Computed values

DFT-r2SCAN predicts that a V_N–H complex near the Al2SiO5/GaN(0001) interface (1.5 Å into the GaN from interface 1, the Ga face, (0001), of GaN against Al2SiO5) (remark: one site in one model; the passivant doesn't stay bonded at the defect; includes a wider rearrangement of the stack; its depth differs with its charge; the same calculation in HSE06 missed its lab check) has a +4/+2 CTL relative to the GaN VBM of 1.21 eV and a +2/0 CTL relative to the GaN VBM of 2.00 eV.
r2SCAN+rVV10 predicts that the band of the Si-N stretch of NH2 bonded to Si (mixed with the motion of the slab's own bonds; 6 modes per cell) on amorphous Si3N4 surface carrying 4.3 × 10¹⁴ NH2/cm² and 4.3 × 10¹⁴ NH/cm² (1.2 nm² cell) (remark: one small patch, and a learned potential made the glass) has a mean internuclear distance r of the bonds taking part in the stretch of 1.730 Å, a Cartesian IFC between the bonded atoms in the bond direction of 20.0 eV/Å² and a contribution of the assigned motion to the band of 65 %.